First-principles data

With DFT (r2SCAN), we obtain for orthorhombic PtTa2Ti in Ama2 an average DOS within approximately ±0.2 eV of the Fermi level of 0.476 states/eV per atom.

Calculations on CoCu2In2 in P3m1 (at 8 GPa) with MVS yield an average DOS within approximately ±0.2 eV of the Fermi level of 0.664 states/eV per atom and a spin polarisation of the electronic states near the Fermi level of -53.04 %.